DFT results

| crystal | symmetry | theory | remark | energy of mixing ΔE_mix (reference states: Ag3InP2O8 and Cu3InP2O8, both in space group C2/m) [meV/atom] |
|---|---|---|---|---|
| InAg2CuP2O8 | C2/m | r2SCAN | doubtful: the cell and its end members may not have kept one structure | -28.76 |